DFT results

PbSnO3 in Pm-3m, on the lattice of BaSnO3 by PBE → bulk modulus 116 GPa
MnZrO3 in R-3 by PBEsol → theoretical density 5.391 g/cm³, average nearest-neighbour interatomic distance 2.053 Å, lattice parameter a 5.394 Å, c lattice constant 14.24 Å, mean distance d_avg of the 6 nearest atoms from the Zr site 2.111 Å
Ca3BiCl3 in Pm-3m by r2SCAN (remark: without LO-TO splitting) → highest phonon wavenumber at q = 0 (without LO–TO splitting) 254 1/cm
Al2PbSnO6 in Pmm2 by PBE → mean atomic volume 18.6 A^3/atom
Hf2ZrMoN4 in P-6m2, P-6m2 atomic arrangement with 0% mixed pairs by LDA → electronic DOS in a window of about ±0.4 eV centered on the Fermi energy 0.401 states/eV per atom
scandium(III) oxide (Sc2O3) in R-3c by r²SCAN+rVV10 → energy difference ΔE with respect to the Pna21 phase -64.42 meV per atom
Ge3C in P63mc, biaxially strained by +2.25% in the (0001) plane by PBE → strain component in the direction normal to (0001) -0.792 %
TaWSe4, nanosheet by PBE → electronic DOS in a window of about ±0.2 eV centered on the Fermi energy 0.554 states/eV per atom
SrV2O4 in Cmc21 by PBE+U → magnetic moment per atom 0.57 Bohr magnetons per atom
wurtzite beryllium telluride in P63mc, under uniaxial strain of +0.75% in the [11-20] direction by PBEsol → average Poisson strain -0.150 %
ZrHfN2 in P4/mmm by PBEsol → elastic stiffness coefficient c13 103.6 GPa, elastic stiffness coefficient c33 620.5 GPa, elastic stiffness coefficient c44 122.8 GPa, ν_VRH 0.249, longitudinal sound speed in the polycrystalline material 6.853 km/s, polycrystalline transverse sound velocity 3.961 km/s
bromargyrite (silver(I) bromide) by GW (G0W0@PBE) → calculated direct band gap 3.684 eV [experimental value: AgBr (phase not stated): smallest direct gap 4.44 eV (4.2 K, exciton peak plus binding energy, optical absorption)]
Cu3PAs in P-6m2 by MACE-MPA-0 (machine-learned potential) → mean atomic volume 17.7 A^3/atom
YScTa2O8 in P2, under uniaxial strain of +1% in the [010] direction by rVV10 (remark: doubtful: it includes the strain energy of another functional's geometry) → E_strain -1.412 meV per atom
WTeO3Se3 in Cmm2, P = 4 GPa by LDA → maximum distance from W to its first-shell neighbors 1.837 Å, relative volume change -15.95 %
BiTe in R-3m by LDA (remark: doubtful: it includes the strain energy of another functional's geometry) → energy difference ΔE with respect to the P-3m1 phase 92.17 meV per atom
YBiV2O8 in I-4 by r2SCAN → m_h* (harmonic average over directions) 1.512 m₀
Cd3Sn2MgO6 in P4mm, P = 6 GPa by rVV10 → lattice parameter a 4.053 Å, c lattice constant 10.66 Å, theoretical density 6.593 g/cm³, average nearest-neighbour interatomic distance 2.199 Å, min. Cd–1NN distance 2.185 Å, relative volume change -13.40 %
In3P2As in Imm2 by GFN1-xTB (tight binding) (remark: without LO-TO splitting) → highest phonon wavenumber at q = 0 (without LO–TO splitting) 340 1/cm
GeInSb3Te7 in P3m1 by PET-OMat-S (machine-learned potential) (remark: doubtful: it includes the strain energy of another functional's geometry) → E_form -0.15 eV per atom
CeCuGeH in P-3m1, on the lattice of CeCuSnH by PBE → bulk modulus 44 GPa
sodium lutetium sulfide (NaLuS2) in R-3m, under uniaxial strain of +4.5% in the [1-100] direction by r2SCAN → E_strain 13.98 meV per atom, uniaxial stress (tension positive) 4.662 GPa
In2PAs in P-4m2, biaxially strained by +0.8% in the (110) plane by PBEsol (remark: without LO-TO splitting) → highest phonon wavenumber at q = 0 (without LO–TO splitting) 294 1/cm
GeC5 in P3m1, biaxially strained by +2.4% in the (0001) plane by r2SCAN → mean atomic volume 8.1 A^3/atom